DFT results

Mo(NH2)F2 bound to the (001) face of β-Mo2N terminated by both molybdenum and nitrogen / optB88-vdW//rev-vdW-DF2 (remark: the same calculation in rev-vdW-DF2 missed its lab check) / ΔE_form (ref. Mo(s), HF(g), NH3(g), H2(g)) -3.41 eV
N vacancy near the Si3N4/Al0.25Ga0.75N interface, polar faces of Al0.25Ga0.75N, interface 2, Al0.25Ga0.75N (000-1) (N face)/amorphous Si3N4, d = 5.3 Å into the Si3N4, site bonded to 3 Si atoms, Fermi level at the VBM of Al0.25Ga0.75N, against N2 molecules / HSE06 (remark: one site in one model; not checked against measurements) / E_f (q = -1) 5.82 eV
CH3C(CH2)NC(CH2)N adsorbed on the Ni/Si-terminated NiSi(111) surface / r²SCAN+rVV10//rev-vdW-DF2 (remark: the same calculation in rev-vdW-DF2 missed its lab check) / ΔE_form with CH4, NH3 and H2 gases as the energy reference 4.61 eV
interstitial H near the interface of nitrided SiO2 on 4H-SiC(11-20), 1.5 Å into the 4H-SiC from interface 2, bonded to 1 N at charge +1, bonded to 2 Si at charge -1, Fermi level at the VBM of 4H-SiC, against H2 molecules / HSE06 (remark: one site in one model; its depth differs with its charge; not checked against measurements) / E_f (q = -1) 4.29 eV
CH3C(C)C(C)CHCHCC/Ru(0001) adsorption system / rev-vdW-DF2 (remark: this method missed its lab check) / ΔEf [CH4(g)/H2(g) reference] 8.70 eV
self-trapped holes (a peroxide at charge +2) in amorphous In-Ga-Zn oxide (In:Ga:Zn = 3:1:2), on atoms within a few Å of an O site at the top of the valence band, originally bonded to Zn at 1.93 Å, Zn at 1.95 Å, Zn at 2.12 Å, In at 2.22 Å, Fermi level at the conduction band minimum, against the perfect film / DD-PBE0 (remark: a learned potential made the glass; not checked against measurements, and a related check on crystals missed; a single hole may be bound too weakly; one site in one model) / E_f (q = +1) 1.70 eV
N(CH3)2 on the Si-precovered (15.7 atoms nm⁻²), Si-terminated tetragonal MoSi2(112) surface, surface cell area 1.65 nm² / r²SCAN+rVV10//rev-vdW-DF2 (remark: the same calculation in rev-vdW-DF2 missed its lab check on clean surfaces; the surface itself rearranges; the layer rearranges into a lower form than its reference; the search may have missed a lower arrangement of the layer; the layer is metastable) / ΔE_form with CH4, NH3 and H2 gases as the energy reference 0.54 eV
Ni(PF3)2 adsorbed on the Al/Ni-terminated NiAl(110) surface / r²SCAN+rVV10//rev-vdW-DF2 (remark: the same calculation in rev-vdW-DF2 missed its lab check) / ΔE_form (ref. Ni(s), HF(g), PH3(g), H2(g)) -5.05 eV
CHC(O)CHO/Cu(111) adsorption system / rev-vdW-DF2 (remark: this method missed its lab check) / ΔE_form with CH4, H2O and H2 gases as the energy reference 5.48 eV
N on O's site in amorphous InGaZnO4 of low density (5.53 g/cm³), at an O site originally bonded to Ga at 1.81 Å, Ga at 1.90 Å, In at 2.14 Å, Fermi level at the conduction band minimum, against ½N2 and ½O2 / r²SCAN (remark: a learned potential made the glass; not checked against measurements, and a related check on crystals missed; one site in one model) / E_f (q = +1) 5.86 eV / E_f (q = -1) 4.25 eV
interstitial Cl in amorphous In-Ga-Zn oxide (In:Ga:Zn = 2:3:1), mean over sites, Fermi level at the conduction band minimum, against ½Cl2 / DD-PBE0 (remark: a learned potential made the glass; not checked against measurements) / E_f (q = -1) -1.05 eV
Cl interstitial in amorphous In-Zn-O (In:Zn = 5:1), site with chloride when q = -1, Cl–In bond lengths 2.45 and 2.56 Å, n-type limit with EF at the CBM, vs. 1/2 Cl2 / HSE06 (relaxed in HSE06) (remark: a learned potential made the glass; not checked against measurements; one site in one model) / E_f (q = -1) -0.30 eV
substitutional chlorine impurity (Cl_O) in amorphous In-Ga-Zn-O of composition In:Ga:Zn = 5:1:6, O position with first-shell Zn at 1.90, 1.93 Å and In at 2.09 Å in the undefected host, EF at the CB minimum, (1/2)Cl2 and (1/2)O2 as energy references / DD-PBE0 (remark: a learned potential made the glass; not checked against measurements; one site in one model; includes a lasting rearrangement of the glass) / E_f (q = +1) 1.30 eV
Ta(CH3OH)(CH3O)(NH) adsorbed on N-terminated ε-TaN(10-11) / r²SCAN+rVV10//rev-vdW-DF2 (remark: the same calculation in rev-vdW-DF2 missed its lab check) / E_f [Ta(s)/CH4(g)/H2O(g)/NH3(g)/H2(g) references] -1.96 eV
interstitial H near SiO2 on polar GaN faces, 2.4 Å into the amorphous SiO2 from interface 2, the N face, (000-1), of GaN against SiO2, bonded to 1 O at charge +1, bonded to 1 Ga at charge -1, Fermi level at the VBM of GaN, against H2 molecules / HSE06 (remark: one site in one model; its depth differs with its charge; not checked against measurements) / E_f (q = -1) 3.63 eV
interstitial H near the a-Al2O3/a-InGa3Zn2O8 interface, on the a-Al2O3 side, 4.1 Å from interface 2, bonds: 1 O at charge +1, 2 Al at charge -1, Fermi level at the valence band maximum of a-InGa3Zn2O8, chemical potential from H2 molecules / HISS (remark: one site in one model; not checked against measurements) / E_f (q = +1) -3.63 eV
an interstitial O2 molecule in amorphous In-Ga oxide (In:Ga = 3:1), at a site beside a void where it rests at charge 0 as a triplet O2 molecule, with O bonded to In at 2.64 Å, and O bonded to no metal, Fermi level at the conduction band minimum, against O2 gas / HSE06 (remark: a learned potential made the glass; not checked against measurements, and a related check on crystals missed; without dispersion; one site in one model) / E_f (q = 0) 1.73 eV / E_f (q = -1) 1.22 eV / E_f (q = -2) 1.03 eV
interstitial H near the a-SiO2/a-InGaZnO4 interface, in a-SiO2 1.5 Å from interface 1, bound to 1 O at charge +1, to 1 In + 1 Zn at charge -1, Fermi energy at the a-InGaZnO4 valence-band edge, against the isolated H2 molecule / r²SCAN (remark: one site in one model; not converged with the cell's size; its depth differs with its charge; not checked against measurements) / E_f (q = -1) 3.47 eV
CH2CHCH adsorbed on Si-terminated t-WSi2(112) / RPBE//rev-vdW-DF2 (remark: the same calculation in rev-vdW-DF2 missed its lab check) / ΔEf [CH4(g)/H2(g) reference] 3.30 eV
N on O's site in amorphous In-Zn oxide (In:Zn = 1:1), at an O site originally bonded to Zn at 1.92 Å, Zn at 1.96 Å, Zn at 2.04 Å, In at 2.21 Å, Fermi level at the conduction band minimum, against ½N2 and ½O2 / DD-PBE0 (remark: a learned potential made the glass; not checked against measurements, and a related check on crystals missed; one site in one model) / E_f (q = -1) 4.03 eV
Cl_i defect in amorphous In-Ga-Zn oxide, cation ratio In:Ga:Zn = 1:1:2, at a site where it rests at charge -1 as a chloride ion, with Cl bonded to Zn at 2.46 Å, Zn at 2.56 Å, Zn at 2.61 Å, In at 2.72 Å, Fermi level at the conduction band minimum, against ½Cl2 / HISS (remark: a learned potential made the glass; not checked against measurements; one site in one model) / E_f (q = -1) -1.33 eV
Co(tmeda) adsorbed on Co(0001), tmeda: tetramethylethylenediamine / RPBE//rev-vdW-DF2 (remark: the same calculation in rev-vdW-DF2 missed its lab check) / ΔE_form (ref. Co(s), CH4(g), NH3(g), H2(g)) 7.28 eV
PO adsorbed on Ru/Si-terminated CsCl-type RuSi(110) / r²SCAN+rVV10//rev-vdW-DF2 (remark: the same calculation in rev-vdW-DF2 missed its lab check) / ΔE_form with H2O, PH3 and H2 gases as the energy reference -0.85 eV
interstitial H near the interface of amorphous Al2O3 on amorphous SiO2, 2.5 Å into the amorphous Al2O3 from interface 2, bonded to 1 O at charge +1, bonded to 2 Al at charge -1, Fermi level at the VBM of amorphous Al2O3, against H2 molecules / r²SCAN (remark: one site in one model; not checked against measurements) / E_f (q = 0) 2.38 eV / E_f (q = -1) 3.63 eV
CHCHCCHO/Ir(111) adsorption system / optB88-vdW//rev-vdW-DF2 (remark: the same calculation in rev-vdW-DF2 missed its lab check) / ΔE_form with CH4, H2O and H2 gases as the energy reference 4.05 eV
adsorbed SiH2F on Si–Ti-terminated C54-TiSi2(131) (lattice constants ordered a < b < c) / optB88-vdW//rev-vdW-DF2 (remark: the same calculation in rev-vdW-DF2 missed its lab check) / ΔE_form with HF, SiH4 and H2 gases as the energy reference -2.62 eV
TaC in Fm-3m, neutral Ta vacancy defect / r²SCAN (remark: not checked against measurements) / formation energy referenced to bulk Ta 3.47 eV
PO adsorbed on Al/Ir-terminated IrAl(110) / rev-vdW-DF2 (remark: this method missed its lab check) / ΔE_form with H2O, PH3 and H2 gases as the energy reference -1.73 eV
NH2 on Cl/Mo(110) at an Cl precoverage of 5.3 atoms/nm², surface cell area 1.12 nm² / RPBE//rev-vdW-DF2 (remark: the same calculation in rev-vdW-DF2 missed its lab check on clean surfaces) / ΔEf [NH3(g)/H2(g) reference] -0.32 eV / change in adsorption energy relative to the clean surface (positive = weaker binding) 0.42 eV
CH3C(CH)(CH3)NH2 adsorbed on Ni(111) / r²SCAN+rVV10//rev-vdW-DF2 (remark: the same calculation in rev-vdW-DF2 missed its lab check) / ΔE_form with CH4, NH3 and H2 gases as the energy reference 2.59 eV
interstitial water molecule (undissociated or as an OH pair) in a-Ga2O3, at a site beside a void where it rests at charge 0 as two hydroxyls, with O bonded to Ga at 1.90 Å, Ga at 1.97 Å, and O bonded to Ga at 1.91 Å, Ga at 2.02 Å, Fermi level at the conduction band minimum, against water vapour / HSE06 (remark: a learned potential made the glass; not checked against measurements, and a related check on crystals missed; without dispersion; one site in one model) / E_f (q = 0) -0.48 eV
Ta(CH3C(CH2)CH3)Br4 adsorbed on a (110)-oriented, aluminum-terminated Al3Ta substrate / optB88-vdW//rev-vdW-DF2 (remark: the same calculation in rev-vdW-DF2 missed its lab check) / ΔE_form (ref. Ta(s), HBr(g), CH4(g), H2(g)) -2.40 eV